otherwise clean 2×1-reconstructed Si0.25Ge0.75(001), reaction H* + H* → H2(g) (recombinative desorption) at neighbouring atoms of two dimers in one row (Si-H and Si-H), periodic surface cell, 2.51 nm² by rev-vdW-DF2//r²SCAN+rVV10 (remark: not checked against measurements; one random arrangement of the alloy) => reaction energy (to the separated products) 1.51 eV, reaction energy (to the adsorbed products, before desorption) 1.45 eV, desorption energy of the gaseous product 0.06 eV
polar orthorhombic (Pca21) Hf0.5Zr0.5O2 with Cd on 9.38% of the cation sites and compensating vacancies on 4.69% of the O sites, fully relaxed Zr15Hf14Cd3O61 supercell, one special quasi-random structure by r²SCAN+rVV10 (remark: the polar phase is strongly distorted; a more distorted form of the stress-free polar phase is lower) => volume per cation site 33.88 Å³, mean polar displacement of the anions from their fluorite sites 0.182 Å
gas-phase ligand-exchange reaction WF6 + Al(C2H5)3 → W(C2H5)F5 + Al(C2H5)2F by transition-state theory with Eckart tunneling on r²SCAN-D4//ωB97X-D3(BJ) (remark: not checked against measurements) => log10 of the rate constant in cm³ molecule⁻¹ s⁻¹ (100 °C, high-pressure limit) -16.5, log10 of the rate constant in cm³ molecule⁻¹ s⁻¹ (200 °C, high-pressure limit) -16.2, log10 of the rate constant in cm³ molecule⁻¹ s⁻¹ (300 °C, high-pressure limit) -16.0, log10 of the rate constant in cm³ molecule⁻¹ s⁻¹ (400 °C, high-pressure limit) -15.8
AlAs (F-43m), Sn on As's site at the antiphase boundary on (110), after sliding sideways from the ideal structure, charge -1 by r²SCAN (remark: not checked against measurements; the reference site may not be converged) => segregation energy (on the site nearest the fault plane, negative if bound) -0.842 eV
interstitial Cl in amorphous Ga2O3, at a site where it rests at charge -1 as a chloride ion, with Cl bonded to Ga at 2.35 Å, Ga at 2.55 Å, Fermi level at the conduction band minimum, against ½Cl2 by r²SCAN (remark: a learned potential made the glass; not checked against measurements; one site in one model) => formation energy (charge -1) -0.64 eV
Pt(111), with a quarter layer of O in fcc hollows (2×2), etch step HF(g) → F (on 1 Pt) + H (on 1 O) (HF splitting its H-F bond, starting over Pt and O), 1.07 nm² cell by r²SCAN+rVV10 (remark: not checked against measurements; its electronic state is in doubt) => adsorption energy before reaction (negative if bound) -0.32 eV, reaction energy (from the separated reactants to the product) -0.16 eV
amorphous SiBCN with 8% H (modelled as Si28B24N54C8H10), reaction B-N + H2 → B-H + H-N of one molecule with one B-N bond, at one 1.55 Å bond picked for a low transition state, with the attacked B bonded to 3 N, and the leaving N to 2 B and 1 Si at angles of 105° and 118° to the bond by transition-state theory on r²SCAN+rVV10 (remark: not checked against measurements; the glass is a bond-switching model; no tunnelling or back reaction) => log10 of the prefactor in s⁻¹ (including the zero-point term, 25 °C) 9.9, log10 of the prefactor in s⁻¹ (including the zero-point term, 400 °C) 10.1, log10 of the prefactor in s⁻¹ (including the zero-point term, 900 °C) 10.0
amorphous oxide of In and Ga in the atomic ratio 1:1, In atom (bonded to 5 O; 3.72 Å from the defect) at an O vacancy holding one H (charge -1; as H on metal; the missing O was bonded to 1 In and 2 Ga; nearest metals In at 1.5 Å, Ga at 1.7 Å, Ga at 2.7 Å, Ga at 3.5 Å and In at 3.7 Å) by r²SCAN (remark: not checked against measurements; a learned potential made the glass; metals trap two of the electrons, and in HSE06 such forms are almost never as stable as charge +1; without the cell's charged background, about 0.2 eV higher per unit of positive charge; with the core hole its sign may differ) => initial-state In 1s binding-energy shift (relative to its element's mean in the defect-free film) -0.43 eV, initial-state In 1s binding-energy shift (relative to the same atom without the defect) -0.48 eV
methyl-functionalized amorphous SiO2 (model of SiOCH) with 2.8 Si-CH3/nm² and 1.4 OH/nm², reaction O-H* + Hf(MeCp)2Me2 → O-Hf(MeCp)2Me* + CH4 (Hf(MeCp)2Me2 = dimethylbis(methylcyclopentadienyl)hafnium), surface cell area 1.45 nm², p = 10 Pa by transition-state theory on r²SCAN+rVV10 (remark: this method missed its lab check on sticking probabilities; one patch of a glass that a learned potential made; the slab may have a lower form) => log10 of the net rate per site in s⁻¹, ignoring competing reactions (150 °C) 1.7, log10 of the net rate per site in s⁻¹, ignoring competing reactions (250 °C) 0.8, log10 of the net rate per site in s⁻¹, ignoring competing reactions (350 °C) 0.3, log10 of the net rate per site in s⁻¹, ignoring competing reactions (450 °C) -0.1
heterobilayer with HfS2 on top of polar CuInP2S6, cells: √3×√3 on 1×1, rotation: 30°, strained to fit: polar layer, its dipole: away from HfS2, its contact side: without Cu by HSE06 on r²SCAN+rVV10 geometries (remark: not checked against measurements) => valence band maximum relative to the vacuum above (at Γ in the supercell's folded zone) -7.027 eV, share of the valence band maximum on layer 1 from the bottom 0.00 %, share of the valence band maximum on layer 2 from the bottom 100 %, conduction band minimum relative to the vacuum above (at M in the supercell's folded zone) -4.938 eV, share of the conduction band minimum on layer 1 from the bottom 1 %, share of the conduction band minimum on layer 2 from the bottom 99 %
CH2-bridged OSG (SiCOH) with CH2 at 25% of the bridging sites (modeled as Si32C16O48H32), reaction Si-C + H2 → Si-H + H-C of one molecule with one Si-C bond, at a typical Si–C linkage of 1.87 Å, target Si bonded to 1 O and 3 C, leaving C to 2 H and 2 Si, with Si–C–X angles of 109°, 110° and 116° by r²SCAN+rVV10 (remark: the glass is a bond-switching model; other bonds change too) => zero-point correction to the transition-state energy (relative to the free gas and the empty glass) 0.15 eV
titanium disilicide (Fddd), La impurity, rich limits from the elemental reference phases or the onset of spontaneous vacancy formation, neglecting secondary compound phases by PBEsol on r²SCAN geometries (remark: the same calculation in r2SCAN missed its lab check; may not be converged with the cell's size; this route is in doubt) => equilibrium activation energy of diffusion by Si vacancies, from its most stable site (Ti-rich) 2.16 eV, equilibrium activation energy of diffusion by Si vacancies, from its most stable site (Si-rich) 3.82 eV
Sb_Zr in ZrSi2(021) (Si-terminated, site depth 4.3 Å), axes c < a < b by BEEF-vdW on rescaled rev-vdW-DF2 geometries (remark: the same calculation in rev-vdW-DF2 missed its lab check on pure metals; reference state: metastable, as a structure with a displaced host atom lies lower) => segregation energy (from the like site 4.6 Å deep, negative if this site is favored) 0.18 eV
amorphous In-Ga-Zn oxide (In:Ga:Zn = 1:2:1), O atom (neighbours Ga at 1.85 Å (which has 3 O), Ga at 1.85 Å (4 O), Zn at 2.00 Å (4 O); 2.86 Å from the defect) at an O vacancy (charge +1; the missing O was bonded to 1 In, 2 Ga and 1 Zn; nearest metals Ga at 1.8 Å, Zn at 2.3 Å, Ga at 2.4 Å, In at 2.5 Å and Ga at 3.6 Å) by r²SCAN (remark: not checked against measurements; a learned potential made the glass; this form is never the stable one in HSE06) => isotropic ¹⁷O hyperfine coupling -47.5 MHz, principal ¹⁷O hyperfine value (smallest in size) -34.6 MHz, principal ¹⁷O hyperfine value (middle in size) -34.7 MHz, principal ¹⁷O hyperfine value (largest in size) -73.3 MHz
gas-phase reaction TiH(OEt)3 → Ti(OEt)2 + EtOH by r²SCAN-D4//PBE0-D3(BJ) (remark: not checked against measurements; the saddle lies below the separated products; the program warned about an electronic state; the products need a change of spin) => activation enthalpy at 298 K (one step) 246.2 kJ/mol
Ge-doped zinc-blende Al0.67Sc0.33N (18.8% of cation sites) with 6.25% compensating cation vacancies, fully relaxed Al20Sc16Ge9N48 supercell, one special quasi-random structure by r²SCAN+rVV10 => volume per cation site 23.54 Å³
Al2O3/Al0.25Ga0.75N(0001), Ga atom (bonded to 3 N at 1.94 Å; 2.0 Å from the defect's centre; 6.0 Å into the Al0.25Ga0.75N from the interface at the Ga face (0001) of Al0.25Ga0.75N) at an N vacancy (charge +1; 6.1 Å into the Al0.25Ga0.75N from the interface at the N face (000-1) of Al0.25Ga0.75N) in a stack by PBEsol ΔSCF on HSE06 geometries (remark: atoms' shifts narrowly missed their lab check; one small model of the interface; the glass has partly ordered) => core-level Ga 2p binding-energy shift (relative to the mean line inside the Al0.25Ga0.75N without the defect) 0.55 eV, initial-state part of the Ga 2p shift (relative to the mean line inside the Al0.25Ga0.75N without the defect) 0.95 eV, final-state (screening) part of the Ga 2p shift (relative to the mean line inside the Al0.25Ga0.75N without the defect) -0.40 eV
wurtzite ZnO with Mg on 50% of the cation sites, with the dopants filling whole columns along c, stress-free, Zn24Mg24O48 cell, uniform polarization reversal through the layered hexagonal structure by r²SCAN+rVV10 => volume per cation site (at the transition state) 22.71 Å³, c/a ratio (at the transition state) 1.362, computed band gap (at the transition state) 2.5 eV
indium gallium zinc oxide (R3m), substitutional Fe on the Ga site (Fe_Ga), ordered structure, charge state +1, 4 unpaired electrons, free-carrier scattering neglected, defect concentration 1 × 10²⁰ cm⁻³ by HSE06 (partly with r²SCAN force constants) + T-matrix and Boltzmann transport (remark: the same calculation in r2SCAN missed its lab check on dopants that give free carriers; the defect's scattering is probably a little low; leaves out scattering by the defect's spin or reorientation; the change in the bonds probably reaches beyond the atoms calculated; the real, disordered material conducts heat much less well) => mean phonon-defect scattering rate (0.5 THz) 0.0038 ns⁻¹, mean phonon-defect scattering rate (1 THz) 0.047 ns⁻¹, mean phonon-defect scattering rate (1.5 THz) 0.20 ns⁻¹, mean phonon-defect scattering rate (2 THz) 0.65 ns⁻¹, mean phonon-defect scattering rate (3 THz) 23 ns⁻¹, mean phonon-defect scattering rate (4 THz) 18 ns⁻¹
clean CoSi2(111) with the surface stacking sequence Si/Co/Si, surface Si atom (bonded to 3 Co and 3 Si, and to C of the adsorbate; 0.1 Å below the adsorbate-free surface's top heavy atom) beside intact adsorbed pyrrole, θ = 0.91 nm⁻² by RPBE ΔSCF on r²SCAN+rVV10 geometries (remark: its lab check passed, but had no case like this) => core-level Si 2p3/2 binding energy (from the Fermi level, calibrated to one measured line) 99.29 eV, core-level Si 2p3/2 binding-energy shift (relative to the substrate's own line) -0.20 eV
Co/Si-terminated CoSi(100) with one Co atom 4.3 Å below the surface replaced by Cu by r²SCAN+rVV10 on rescaled rev-vdW-DF2 geometries (remark: the same calculation in rev-vdW-DF2 missed its lab check on pure metals; the slab may have a lower magnetic state; the clean slab may be magnetic) => substitution energy (Cu taken from solid Cu, Co returned to ferromagnetic solid Co) 1.12 eV
amorphous In-Ga-Zn-O (In:Ga:Zn = 1:3:2), Zn atom (bonded to 5 O; to 4 O without the defect; 2.61 Å from the defect) at interstitial H (charge -1; as a hydroxyl; nearest metals Ga at 2.4 Å, Zn at 2.6 Å, In at 2.9 Å, Zn at 3.0 Å and Zn at 3.0 Å) by LAK on r²SCAN geometries (remark: such values missed their lab check; a learned potential made the glass; metals trap two of the electrons, and in HSE06 such forms are almost never as stable as charge +1; includes a lasting rearrangement of the glass; the sign means little, as η is near 1) => quadrupole coupling C_Q of ⁶⁷Zn 12.3 MHz
splitting of chemisorbed CH2CHC into adsorbed CHCHC and a hydrogen adatom on Si-terminated NiSi2(111) by rev-vdW-DF2 => C-H distance in the transition state (breaking bond) 1.56 Å, magnitude of the transition state's imaginary frequency (rigid slab) 1300 cm-1, net Bader charge on the adsorbate in the transition state -2.06 e, zero-point correction to the forward barrier -0.19 eV
OH-terminated amorphous Ta2O5 (4.7 OH nm⁻²), reaction aniline → NHPh* + H* (by N-H scission), simulation cell cross-section 1.27 nm² by optB88-vdW//r²SCAN+rVV10 (remark: not checked against measurements; one patch of a glass that a learned potential made; the slab has a lower form) => reaction energy (from the separated reactants to the adsorbed products) -0.61 eV